Si(110)/SiO2/HfO2 stack, O vacancy (charge +1; spin moment 1 μB; 1.5 Å into the amorphous HfO2 from the SiO2/HfO2 interface nearest the channel's upper face; nearest its centre are Hf at 2.0 Å, Hf at 2.1 Å and Hf at 2.1 Å) in a stack by PBEsol on HSE06 geometries (remark: atoms' shifts narrowly missed their lab check; one small model of the interface) -> Hf 4f ΔBE due to the defect (initial state, single atom, r = 2.0 Å from the defect centre) 0.33 eV, defect-induced Hf 4f core-level binding energy shift (initial-state approximation, single atom at 2.1 Å from the defect centre, lower-valued of 2 groups there) 0.11 eV, defect-induced initial-state Hf 4f binding-energy shift for one atom 2.1 Å from the defect center (higher-valued of 2 site types at that distance) 0.54 eV, O 1s ΔBE due to the defect (initial state, single atom, r = 2.3 Å from the defect centre) 0.90 eV, defect-induced O 1s core-level binding energy shift (initial-state approximation, single atom at 2.5 Å from the defect centre, lower-valued of 2 groups there) 0.24 eV, defect-induced initial-state O 1s binding-energy shift for one atom 2.5 Å from the defect center (higher-valued of 2 site types at that distance) 0.30 eV
amorphous SiO2 with a monoclinic HfO2(001) overlayer, O vacancy with 2 Al in place of 2 Hf beside it (charge +2; 1.2 Å into the monoclinic HfO2 from the interface; nearest its centre are O at 2.2 Å, O at 2.2 Å and O at 2.3 Å) in a stack by PBEsol on HSE06 geometries (remark: atoms' shifts narrowly missed their lab check; one small model of the interface; atoms move off their sites) -> Hf 4f ΔBE due to the defect (initial state, single atom, r = 4.2 Å from the defect centre) 0.38 eV